Calculated properties

| formula | space group | system | theory | remark | result |
|---|---|---|---|---|---|
| MgLa₂Rh₃Ga₄ | P4̄m2 | - | PET-OMAD-S (machine-learned potential) | - | atomic volume 19.0 Å3/atom |
| Tl₂TcCl₆ | Fm3̄m | neutral Tc-on-Tl antisite defect, calculated in a cell of 36 atoms | SCAN | doubtful: the average over energy may be far from the value at the Fermi level itself, and can even change the other way | density of states within about 0.4 eV of the Fermi energy 0.937 states/eV per atom |
| Cs₂FeF₄ | I4/mmm | - | r2SCAN meta-GGA | - | atomic volume 19.4 Å3/atom |
| MgCN2 | R-3m | Pt substituting for Mg, 1 in 16 | HSE06 hybrid DFT | - | substitutional energy 5.10 eV |
| RbCrS₂O₈ | P3̄ | Se atom occupying a S lattice site, 1 of 6 replaced | LDA+U | - | net spin magnetisation per cell 9 Bohr magnetons; largest local spin magnetic moment μ_spin 2.850 Bohr magnetons |
| Au₅Sn | R32 | Ti atom occupying an Au lattice site (next to 9 Au and 3 Sn), 1 of 20 replaced | r2SCAN meta-GGA | - | density of states within about 0.4 eV of the Fermi energy 0.390 states/eV per atom |
| Al₂BP₂As | I4̄m2 | (100) face, slab thickness = 7.3 Å | GGA-PBEsol | - | workfunction 4.89 eV |
| UCuSb₂ | P4/nmm | Pd atom occupying a Cu lattice site, 1 of 8 replaced | GGA-PBEsol | - | lattice parameter a 4.289 Å; unit-cell edge length c 9.355 Å; average of the 4 shortest interatomic distances from the doping site 2.716 Å; volume change per atom 0.400 % |
| Li₂SrAsH | Cmcm | - | PET-OMAD-S (machine-learned potential) | - | VRH shear modulus G 29.61 GPa; polycrystalline Young's modulus (Hill) 70.37 GPa; ν_VRH 0.188; longitudinal wave velocity of the polycrystalline aggregate 4.706 km/s; speed of sound (shear waves, polycrystal) 2.917 km/s; elastic Debye temperature θ_D 372.9 K |
| Cs2SrZn2Se4 | C2/m | (010) surface, 8.4 Å film | HSE06 hybrid DFT | - | EA 2.40 eV |
| ScCuIn | P63/mmc | Nb substituting for Sc, 1 in 12 | r2SCAN meta-GGA | - | substitutional energy 1.24 eV |
| α-cristobalite germanium oxide | - | (001) face, slab thickness = 7.2 Å | r2SCAN+D3(BJ) | doubtful: it includes the strain energy of another functional's geometry | surface energy per unit area 1.78 J m⁻² |